{"compound": "AuIn2", "space_group": "Fm-3m", "system": "Y substituting for In, 1 in 16", "method": "r2SCAN+SOC", "remark": "doubtful", "energy of substitution [eV]": -1.12}
{"compound": "Sc3Rh2In3", "space_group": "P-62m", "system": "Zn incorporated on the In sublattice (ZnIn), on 1 of 9 sublattice sites", "method": "r2SCAN+SOC", "DOS within ~0.4 eV of E_F [states/eV per atom]": 0.583}
{"compound": "Pb5S2SeTe2", "space_group": "C2", "method": "r2SCAN meta-GGA", "lattice parameter a [Å]": 7.673, "b lattice parameter [Å]": 22.07, "c lattice constant [Å]": 4.390}
{"compound": "MgZrPd2", "space_group": "Fm-3m", "system": "(110) surface, 6.9 Å film", "method": "r2SCAN+D3(BJ)-ATM", "surface energy [J/m²]": 1.59}
{"compound": "PbSn2Te3", "space_group": "Immm", "method": "HSE06 hybrid DFT", "remark": "doubtful: it includes the strain energy of another functional's geometry", "heat of formation [eV per atom]": -0.33}
{"compound": "K2HOCl(010) slab", "space_group": "P21/m", "system": "8.3 Å slab", "method": "TM", "ionization energy [eV]": 4.79}
{"compound": "PdNiGe", "space_group": "P4/nmm", "system": "Au incorporated on the Ge sublattice (AuGe), on 1 of 8 sublattice sites", "method": "GGA-PBEsol", "lattice parameter a [Å]": 3.575, "c lattice constant [Å]": 6.336, "avg. dopant–NN distance (9 neighbors) [Å]": 2.631, "change in average atomic volume [%]": 1.552}
{"compound": "scheelite strontium tungstate", "system": "Cu incorporated on the W sublattice (CuW), on 1 of 8 sublattice sites", "method": "HSE06 hybrid DFT", "computed largest spacing between adjacent energy levels near the Fermi level [eV]": 2.507, "computed E_LUMO − E_HOMO [eV]": 2.507, "net μ_spin per cell [μB]": 5, "maximum local spin moment [μB]": 0.908}